First-principles data

Crystal  Symmetry  System  Method  Remark  Result
rock salt InP  -  at a pressure of 1 GPa  rSCAN  -  density of states within about 0.2 eV of the Fermi level 0.494 states/eV per atom; mean Fermi velocity 7.186 10⁵ m/s
EuAuZn2Ge  I4mm, tetragonal  -  HSE06 hybrid DFT  doubtful  density of states within about 0.2 eV of the Fermi level 0.275 states/eV per atom